First-principles data

Within rVV10, a neutral W-on-Te antisite in W2Se3Te (space group Cm) (24-atom supercell, referenced to the pure elements) is found to have a defect formation energy of 4.46 eV.

The neutral F interstitial in GaGe2SbTe5 (space group P3m1) (36-atom supercell, referenced to the pure elements) was studied in LDA (remark: doubtful: it includes the strain energy of another functional's geometry), where its defect formation energy equals -3.10 eV.